DFT (r2SCAN) run on cubic Rh2CdSe4 in Fd-3m, #227 finished: mass per unit volume = 6.88 g/cm^3, energy relative to competing phases = -1 meV atom⁻¹, E_coh per atom = 3.73 eV per atom